Simulation summary

Within RPBE//r2SCAN+rVV10, the removal of one surface atom as GeCl2(g) on Ge(111):H, one H on each top Ge atom, after substituting Cl for 7.2 H per nm² (surface unit cell of 1.25 nm²) (remark: not checked against measurements; an upper bound) is found to have a minimum removal energy over the sites sampled, any ligands coming from the surface of 1.58 eV.

Within r2SCAN+rVV10, the removal of one surface atom as SiCl3(g) on Cl-adsorbed Si(111) (θ = 10.4 Cl/nm², clean starting surface: 2×2 with adatoms and rest atoms) (surface unit cell of 1.53 nm²) (remark: not checked against measurements; a rebuilt layer, which a real surface needn't reach; an upper bound) is found to have a minimum removal energy over the sites sampled, any ligands coming from the surface of 2.52 eV.

Within RPBE//r2SCAN+rVV10, the removal of one surface atom as H2O(g) on anatase TiO2(001) with 10.9 HCl per nm² adsorbed on the clean surface (surface unit cell of 1.28 nm²) (remark: not checked against measurements; a rebuilt layer, which a real surface needn't reach; an upper bound; may include the layer's own relaxation; the starting surface has a lower form) is found to have a minimum removal energy over the sites sampled, any ligands coming from the surface of 0.12 eV.

The removal of one surface atom as GaCl3(g) on GaN(0001) with 75% of the surface Ga atoms terminated by OH and 25% by H2O, after adsorption of 7.6 HCl/nm² (surface unit cell of 1.05 nm²) was studied in rev-vdW-DF2//r2SCAN+rVV10 (remark: not checked against measurements; a rebuilt layer, which a real surface needn't reach; an upper bound; the polar slab has an unscreened field; the starting surface has a lower form), where its minimum removal energy over the sites sampled, any ligands coming from the surface equals 3.07 eV.

Within RPBE//r2SCAN+rVV10, the removal of one surface atom as SiH4(g) on 4H-SiC(11-20) with 7.5 H per nm² adsorbed onto the initially bare surface (surface unit cell of 1.07 nm²) (remark: not checked against measurements; an upper bound) is found to have a minimum removal energy over the sites sampled, any ligands coming from the surface of 5.96 eV.